Crystal & System & Functional & Remark & Result \\
\hline
Ru(0001) (clean surface) & surface Ru atom (bonded to 9 Ru, and to B and Cl of the adsorbate; 0.1 Å above the adsorbate-free surface's top heavy atom; one of 3 alike) beside the adsorbed product of the step BCl3 → BCl2* + Cl*, surface concentration Γ = 0.99 nm⁻² & PBEsol ΔSCF on r2SCAN+rVV10 geometries & its lab check passed, but had no case like this; the product may have lower forms & Fermi-referenced Ru 3d5/2 XPS binding energy calibrated to a single measured peak 279.79 eV; Ru 3d5/2 core-level shift with respect to the substrate line -0.20 eV \\
pristine RuAl (110) facet & surface Ru atom (bonded to 6 Al and 4 Ru, and to F of the adsorbate; level with the adsorbate-free surface's top heavy atom; one of 2 alike) beside reacted SiF4 (split into F3Si (on Ru) and F (on Al and Ru)), surface concentration Γ = 1.00 nm⁻² & RPBE ΔSCF on r2SCAN+rVV10 geometries & its lab check passed, but had no case like this; its calibration, in a metal, may not carry over; other products may be lower & Fermi-referenced Ru 3d5/2 XPS binding energy calibrated to a single measured peak 278.56 eV \\